- reaction WOCl₄* + H* → WOCl₃* + HCl* on Si-terminated tetragonal WSi₂(112): rev-vdW-DF2 (remark: the saddle is only one stage's, and another may be higher; a lower path, on which other bonds change too, may exist; the barrier may be far too high, as the path may not begin at the reactant's lowest pose; DFT didn't follow the whole path) length of the breaking W-Cl bond in the transition state 3.00 angstrom, Cl···H distance in the TS geometry (bond making) 1.34 angstrom, ν_imag of the transition state (magnitude, slab frozen) 39 1/cm, transition-state net Bader charge of the adsorbate -0.93 e, ZPVE correction to the forward barrier height -0.03 eV